compound, case, theory, remark, ε_vert(+1→0) − E_VBM(a-Al₂O₃) [eV], reorganisation energy released in charge state 0 after vertical charge transition from +1 [eV], ε_vert(0→+1) − E_VBM(a-Al₂O₃) [eV], reorganisation energy released in charge state +1 after vertical charge transition from 0 [eV], configuration coordinate displacement ΔQ for the +1/0 transition [amu^½ Å]
vacant O site near the boundary between non-crystalline Al₂O₃ and non-crystalline SiO₂, "4.1 Å into the amorphous Al2O3 from interface 2, at a site bonded to 3 Al", HSE06 hybrid DFT, one site in one model; a metastable level; includes a wider rearrangement of the stack; the carrier is trapped on other atoms nearby; this method missed its lab check; includes rebonding, 5.90, 1.84, 1.09, 2.97, 22.4